Crystal; Symmetry; Theory; Wavelength of the reflectance dip [nm]; Reflectivity at the dip [%]
CaLaPd5Sn2; P4/mmm; r2SCAN; 690; 46
MgHf2ZrIr4; R-3m; r2SCAN; 500; 35
Ba2PdPt2; Immm; r2SCAN; 460; 41
SrCaGe4; Immm; r2SCAN; 590; 38